## Pt2Pd8MgInGe2 in I4/mmm, No. 139
SCAN results
remark: doubtful: it includes the strain energy of another functional's geometry
excess enthalpy over a mechanical mixture of P4/mmm PtPd4InGe and P4/mmm PtPd4MgGe: -1.736 meV/atom